First-principles data

orthorhombic Na3AgO2 (space group No. 72), at a temperature of 300 K by r2SCAN meta-GGA => a-axis lattice thermal conductivity of a single 100 nm grain 3.5 W m⁻¹ K⁻¹, single-grain lattice thermal conductivity κl (b axis, 100 nm grain) 2.5 W m⁻¹ K⁻¹, lattice thermal conductivity κL of an individual 100 nm crystallite along the c axis 3.7 W m⁻¹ K⁻¹
orthorhombic gallium monoxide (space group No. 44) by r2SCAN meta-GGA (remark: signs depend on the cell's orientation) => d31 (SHG) -3.09 pm/V, d32 (SHG) -2.32 pm/V, d33 (SHG) 0.55 pm/V